Computed values

| Formula | Space group | System | Theory | Remark | Result |
|---|---|---|---|---|---|
| Nb₂CuZn₃(10-10) surface | P6₃/mmc | 8.7-Å-thick slab | GGA-PBEsol | - | DOS near EF (about ±0.2 eV) 0.622 states/eV per atom |
| Ge2SbTe4 | C2/m | (110) surface, 11.6 Å film | HSEsol | doubtful: it includes the strain energy of another functional's geometry | surface formation energy 0.24 J/m2 |